DFT results

[hybrid DFT (HSE06)] Sc8Si (space group I4/mmm): cell volume per atom = 23.1 Å³ per atom
[DFT (PBEsol)] Cl₆LaNa₃ (112̄0) surface (space group R3̄), film thickness 14.0 Å: ionization potential (IP) = 6.92 eV
[r2SCAN+SOC] L10 IrTa (110) surface, film thickness 10.1 Å: theoretical electronic band gap = 0.00 eV
[hybrid DFT (HSE06)] Ga2NP (space group Cm), (010) surface, 3.5 Å film: ionization potential (IP) = 6.22 eV